First-principles data

LAK on r²SCAN geometries predicts that V-doped 3C-SiC (F-43m) with 6.25% of the Si sites substituted (3.0×10²¹ cm⁻³) (without spin-orbit coupling, r2SCAN cell size and shape kept as before doping, periodically spaced neutral dopants, local point group -42m) (remark: not checked against measurements; another form is close in energy, and other methods may prefer it) has a shift of the valence band edge on doping (aligned at the host's cores) of -0.227 eV, a spectral weight kept by the valence band edge of 88 %, a share of the valence band edge on V of 4.7 %, a spin splitting of the valence band edge (minority minus majority) of 0.013 eV, a shift of the conduction band edge on doping (aligned at the host's cores) of -0.046 eV and a spectral weight kept by the conduction band edge of 81 %.

HSE06-D3//r²SCAN+rVV10 predicts that SiH2(NHtBu)2 adsorbed on a free monolayer of WS2 (coverage 0.72 × 10¹⁴ cm⁻², molecular state) (remark: not checked against measurements) has an adsorption energy (negative if bound) of -0.97 eV.

HSE06 + one-dimensional multiphonon theory gives a nearest-neighbor Zn_Ga–Mg_Zn pair in GaInO₄Zn (space group P2/m, #10) (ordered cation arrangement, net magnetization 1 μB (q = 0), 0 μB (q = -1)) (remark: other routes probably dominate; such values missed their lab check badly, and real capture can be far faster) a direct multiphonon capture cross-section at 300 K (electron capture at charge 0) of 1.8e-21 cm², a direct multiphonon capture cross-section at 150 K (electron capture at charge 0) of 1.2e-22 cm², a direct multiphonon capture cross-section at 450 K (electron capture at charge 0) of 1.3e-20 cm², a direct multiphonon capture coefficient at 300 K (electron capture at charge 0) of 4.3e-14 cm³/s and an activation energy of the capture cross-section near 300 K (electron capture at charge 0) of 0.12 eV.

HSE06 ΔSCF on r²SCAN geometries predicts that a nearest-neighbor Fᵢ–Sb_Si pair in zincblende Si₀.₅Ge₀.₅ (an ordered alloy, charge 0, atom: Sb with 1 F at 2.57 Å and 4 Ge at 2.59 to 2.64 Å, part of the defect) (remark: such values missed their lab check, which had only other elements; one k-point can split like atoms by about 0.3 eV) has a core-level Sb 3d binding-energy shift (relative to Sb on Si's site at charge +1) of -0.37 eV.

r²SCAN molecular dynamics gives the recoil ejection of Cl from the surface of Cl/Mo(100) at a coverage of 2.5 atoms/nm² (momentum imparted along the outward normal to the topmost atom, Cl, held to the surface by 2 Cl-Mo bonds, 0.79 nm² surface cell at 0 K) (remark: this method missed its lab check on differences between elements' cohesive energies; the fragment may still share charge with the slab where its flight was stopped) a threshold recoil energy of 4.82 eV and a ratio of the threshold recoil energy to the frozen-atom removal energy of 1.03.

r²SCAN ΔSCF on r²SCAN+rVV10 geometries gives a C atom (bonded to N and Al of the surface) of reacted CF2 (split into C (on Al and N) and 2 × F (on Al)) on F-covered AlN(0001) (3 F per 4 topmost Al) (coverage = 1.00/nm2) (remark: its lab check passed, but had no case like this; the slab has an unscreened polarization field; the slab's own field lowers the top's lines by roughly 0.55 eV against the substrate's; other products may be lower; less sure, as electrons probably drifted into a level that the hole pulls down) a core-level C 1s binding energy (from the vacuum level of the adsorbate-free surface, calibrated to one measured line) of 292.86 eV.

DD-PBE0 on HSE06 geometries predicts that a nearest-neighbor Sb_Si–Pt_Si pair in Si (charge 0, spin 1/2, about Cs symmetry, nucleus: Si with 4 Si at 2.35 to 2.37 Å, 3.85 Å from the atom with the most spin, mean of 2 alike) has a net spin on the atom (in its Voronoi cell) of 0.043 electrons.

binary-encounter-Bethe (BEB) theory on G0W0 levels//ωB97X-D3(BJ) gives gaseous SeH(NCO) (name: hydrido(isocyanato)selenium) (remark: this method missed its lab check) a peak total electron-impact ionization cross section of 9.00 Å².

PBE0-D3(BJ)/SMD//B3LYP-D4 gives the F⁻-induced scission of the Sn–O bond of Sn(OH)₃-OSi(OH)₃ (a model cluster for Sn silicate) in water (extra explicit waters: 3, etchant: 1 M, path: new group binds to the metal first) (remark: this method missed its lab check; the metal has fewer neighbors than in many solids, so may react far more easily than its film; the metal may hold too few waters; ωB97M-V's barriers on metals are below measured ones; forms with a further bridge, which can be much lower, were left out) a Gibbs energy barrier at 25 °C (largest rise from the reactants or any minimum reached first) of 39.0 kJ/mol and a log10 of the Eyring rate per bond in s⁻¹ (25 °C, 1 mol/L of etchant) of 6.0.

LAK on r²SCAN geometries predicts that an O atom (bonded to 2 In, 1 Ga and 1 Zn; 3.30 Å from the defect) at interstitial H (charge -1; as H on metal; nearest metals In at 1.8 Å, In at 2.2 Å, In at 2.8 Å, Ga at 3.6 Å and In at 3.6 Å) in In-Ga-Zn oxide (amorphous, 3:1:1 metal atomic ratio) (remark: such values missed their lab check; a learned potential made the glass; the structure isn't a minimum in HSE06; usually not the lowest form at this charge; includes a lasting rearrangement of the glass) has a quadrupole coupling C_Q of ¹⁷O of 2.10 MHz.

HSE predicts that a Sb_Y center in cubic O₃Y₂ (space group Ia3̄, #206) (Y sublattice position coordinated by 6 O atoms, mean separation 2.28 Å, total spin magnetization 0 μB (charge state 0), 1 μB (charge state -1), metastable state of the 0 defect) (remark: one charge is never the lowest (negative U); one vibration describes it poorly; the host also self-traps holes; such values missed their lab check) has an emission width at 0 K (hole capture at charge -1) of 0.47 eV.

GGA-PBEsol predicts that the band of the bend of OH bonded to two Al (the higher in wavenumber of 2 such; one mode per cell) at the reacting site after the step O-H* + Ru(EtCp)2 → O-Ru(EtCp)* + EtCpH on hydroxyl-terminated α-Al₂O₃(0001) (15.3 μ-OH/nm²) (1.4 nm² per periodic cell) (remark: not checked against measurements; the product may have lower forms; less sure, as it couples to atoms that were held) has an infrared intensity (per cell, field normal to the surface) of 1.1 km/mol.

harmonic transition-state theory on optB88-vdW//rev-vdW-DF2 predicts that W(CH₃)(CH)* dissociation into W(CH₃)* and CH* on W(110) (remark: the same calculation in rev-vdW-DF2 missed its lab check on barriers) has a log10 of the forward rate constant in s⁻¹ (200 °C) of 5.7, a log10 of the forward rate constant in s⁻¹ (300 °C) of 7.3, a log10 of the forward rate constant in s⁻¹ (400 °C) of 8.4 and a log10 of the backward rate constant in s⁻¹ (300 °C, per site at unit coverages) of 6.5.

r²SCAN predicts that β-Ga2O3 (C2/m) with Se on 1.11% of the O sites (6.3×10²⁰ cm⁻³) (periodic array of neutral dopants, site beside 3 Ga (1 of them tetrahedral), at the undoped r2SCAN lattice, no spin-orbit coupling) (remark: not checked against measurements) has a shift of the valence band edge on doping (aligned at the host's cores) of -0.050 eV, a spectral weight kept by the valence band edge of 82 %, a share of the valence band edge on Se of 0.8 %, a shift of the conduction band edge on doping (aligned at the host's cores) of 0.060 eV, a spectral weight kept by the conduction band edge of 98 % and a share of the conduction band edge on Se of 0.7 %.

RPBE on rescaled rev-vdW-DF2 geometries predicts that substitutional Mn at a site 3.6 Å below the Cu(100) surface (remark: the same calculation in rev-vdW-DF2 missed its lab check on pure metals) has a substitution energy (Mn taken from a free Mn atom, Cu returned to solid Cu) of -2.95 eV and a segregation energy (from the like site 5.4 Å deep, negative if this site is favored) of 0.01 eV.

r²SCAN predicts that an O atom (bonded to 1 In, 2 Ga and 1 Zn; 2.72 Å from the defect) at interstitial H (charge -1; as H on metal; nearest metals In at 1.9 Å, In at 2.0 Å, Ga at 3.0 Å, Ga at 3.2 Å and In at 3.4 Å) in amorphous In-Ga-Zn oxide (In:Ga:Zn = 2:3:1) (remark: such values missed their lab check; a learned potential made the glass; the structure isn't a minimum in HSE06; usually not the lowest form at this charge; the sign means little, as η is near 1) has a quadrupole coupling C_Q of ¹⁷O of -2.82 MHz and a field-gradient asymmetry η of 0.94.

DD-RSH-CAM predicts that Nb on Li's site in ferroelectric LiTaO3 (space group R3c) (remark: less sure for a partly filled d or f shell; a charge may not be stable) has a transition level above valence band (+2/+1) of 5.30 eV, a transition level below conduction band (+2/+1) of 1.24 eV, a transition level above valence band (+1/0) of 5.45 eV and a transition level below conduction band (+1/0) of 1.09 eV.

PBEsol ΔSCF on HSE06 geometries gives an O atom (bonded to 1 Al at 1.84 Å, 1 In at 2.11 Å and 1 Hf at 2.14 Å; bonded to the added Al; 1.4 Å into the amorphous In2O3 from the interface) at Al on In's site with added H (charge +1; 3.5 Å into the amorphous In2O3 from the interface) in a stack of a-HfO₂ on a-In₂O₃ (remark: atoms' shifts narrowly missed their lab check; one small model of the interface; includes a wider rearrangement of the stack) a core-level O 1s binding-energy shift (relative to the same atom without the defect) of 0.71 eV, an initial-state part of the O 1s shift (relative to the same atom without the defect) of 0.41 eV and a final-state (screening) part of the O 1s shift (relative to the same atom without the defect) of 0.30 eV.

PBEsol on r²SCAN+rVV10 geometries gives a perovskite BaTiO₃/CaTiO₃ (110) superlattice (1 and 1 cation planes in turn, stress-free, space group Amm2, pseudocubic axes a ≤ b) (remark: not checked against measurements; functionals give different forms of the perovskite cell) a mean Born effective charge of Ba along a of 2.49 e, a mean Born effective charge of Ba along b of 3.07 e, a mean Born effective charge of Ba along c of 2.73 e, a mean Born effective charge of Ca along a of 2.60 e, a mean Born effective charge of Ca along b of 2.65 e and a mean Born effective charge of Ca along c of 2.48 e.

r²SCAN+rVV10//rev-vdW-DF2 predicts that RhH(PF₃)₄* → RhH(PF₃)₃* + PF₃* on Rh(111) with 1.9 PF₃/nm² preadsorbed (slab cell with a surface area of 1.57 nm²) (remark: the same calculation in rev-vdW-DF2 missed its lab check on clean surfaces' barriers; the slab's lower magnetic state isn't used) has an activation barrier from the adsorbed reactant of 0.05 eV and an energy of the transition state relative to the gas-phase reactant of -2.97 eV.

HSE06 ΔSCF gives a Ge atom (bonded to 4 Si at 2.39 to 2.53 Å; 2.3 Å from the defect's centre; 0.5 Å into the Si0.75Ge0.25 from the interface) at a Ge vacancy (charge 0; 2.1 Å into the Si0.75Ge0.25 from the interface) in a stack of SiO₂ on the (001) surface of Si₀.₇₅Ge₀.₂₅ constrained in plane to the silicon lattice (remark: atoms' shifts narrowly missed their lab check; one small model of the interface; the alloy is an ordered stand-in) a core-level Ge 2p binding-energy shift (relative to the mean line inside the Si0.75Ge0.25 without the defect) of -0.06 eV.

DD-PBE0 on r²SCAN+rVV10 geometries predicts that 16-formula-unit rock-salt MgO supercell with 1 Zr_Mg and 2 Li_Mg (lowest-energy arrangement identified, zero stress, space group Cm (No. 8)) (remark: not checked against measurements) has a theoretical band gap of 7.69 eV.

r²SCAN gives one H atom captured in an O vacancy in a-InWZnO_x (In:W:Zn = 3:1:2) (0 charge state, H–Zn and H–In bond lengths 1.70 and 1.89 Å, shortest H···O distance 2.64 Å) (remark: a learned potential made the glass) a Bader charge of H of -0.45 e.

GGA-PBEsol predicts that tungsten diffusing through bulk iridium (remark: the same calculation in r2SCAN missed its lab check) has an energy of the substitutional W above the most stable state of W there of 0.00 eV and an energy of the pair of substitutional W and a vacancy on Ir sites above the most stable state of W there of 1.82 eV.

DFT-LDA gives Ce-substituted perovskite BaTiO₃ (1 Ce on Ti sites per 8 formula units) (monodomain R3m crystal, stress-free lattice, a ≤ b ≤ c in the pseudocubic frame, fixed-strain values at 0 K) (remark: the same calculation in r2SCAN+rVV10 missed its lab check; the cell is polar, so this may be a frozen ferroelectric's response) a lowest principal static permittivity of 28.0, a middle principal static permittivity of 44.9 and a highest principal static permittivity of 44.9.

r²SCAN gives an O atom (bonded to 1 In and 2 Ga at 1.87 to 2.06 Å) in In-Ga-Zn oxide (amorphous, 5:1:3 metal atomic ratio) (defect-free quenched configuration #6) (remark: such values missed their lab check; a learned potential made the glass) a quadrupole coupling C_Q of ¹⁷O of -4.18 MHz and a field-gradient asymmetry η of 0.84.

dielectric-dependent range-separated hybrid r²SCAN predicts that Hf on W's site beside O on Se's site in free-standing monolayer 2H-WSe2 (remark: a charge is only barely stable) has a most stable charge with Fermi level in mid gap of -1 e, a highest stable charge of 1 e and a lowest stable charge of -2 e.

binary-encounter-Bethe (BEB) theory on G0W0 levels//ωB97X-D3(BJ) gives gaseous SiBr(NMe2)2 (name: bromobis(dimethylamido)silicon) (remark: not checked against measurements) an electron-impact ionization rate coefficient (Maxwellian electrons, kT = 2 eV) of 1e-15 m³/s, an electron-impact ionization rate coefficient (Maxwellian electrons, kT = 3 eV) of 6.9e-15 m³/s, an electron-impact ionization rate coefficient (Maxwellian electrons, kT = 5 eV) of 3.9e-14 m³/s and an electron-impact ionization rate coefficient (Maxwellian electrons, kT = 10 eV) of 1.9e-13 m³/s.

RPBE gives S at the asymmetric 60° grain boundary (-9 3 4)/(-5 -1 20) in C11b MoSi2 (energetically lowest configuration sampled, 3.32 solute atoms per square nanometre) (remark: not checked against measurements; the solute changed the boundary's structure; counted from an added atom in the bulk, though it's lower there on a host's site; may not be converged with the cell's size; a lower structure may exist) a segregation energy from an interstitial site in bulk MoSi2 (negative if bound) (mean per solute atom) of -6.09 eV.

r²SCAN+rVV10 predicts that the reaction Si-N + HBr → Si-Br + H-N of one molecule with one Si-N bond in silicon-rich hydrogenated amorphous silicon nitride (SiN:H) with 13% H (modelled as Si52N56H16) (at one 1.75 Å bond picked as typical, with the attacked Si bonded to 1 H and 3 N, and the leaving N to 3 Si at angles of 108° and 133° to the bond) (remark: the glass is a bond-switching model; the highest of 2 saddles) has a zero-point correction to the transition-state energy (relative to the free gas and the empty glass) of 0.00 eV.

HSE gives C substituting for Si close to the interface between SiO₂ and 4H-SiC(112̄0) (a-SiO₂ side, 0.6 Å from interface 2, local coordination 1 C + 3 O) (remark: one site in one model; a metastable level; this method missed its lab check) a transition level above valence band of amorphous SiO2 (+1/0) of 2.36 eV and a transition level below conduction band of amorphous SiO2 (+1/0) of 5.11 eV.

HSE06+D3(BJ)//r²SCAN+rVV10 predicts that the clean m-WO₃(001) surface with an adsorbed W_4 cluster (most stable structure located, not reacted with the substrate) (remark: the same calculation in r2SCAN+rVV10 missed its lab check; may include a change of the surface itself; an atom lies within the surface; includes a change of depth between the clusters; rests on an intact structure that is metastable against reacting with the surface; the program warned about an electronic state) has an energy to split into adsorbed clusters of 2 and 2 atoms of 0.80 eV.